Simulation summary

With BEEF-vdW, we obtain for HP1-silicon disulfide a hole eff. mass (directional harmonic avg.) of 1.977 mₑ.
Calculations on C24H15F6O8BiS8 [P-1] with rVV10 (remark: doubtful) yield a hole eff. mass (directional harmonic avg.) of 1.936 mₑ.
Calculations on Ag2SbInTe4 [C2] with DFT-PBEsol (remark: doubtful: it relaxed to a cell whose proportions differ from the given one's by over 8%) yield a hole eff. mass (directional harmonic avg.) of 0.615 mₑ.
Calculations on monoclinic ScOF [P21/c] (-1% biaxial strain in the (001) plane) with DFT-r2SCAN (remark: doubtful) yield a hole eff. mass (directional harmonic avg.) of 1.914 mₑ.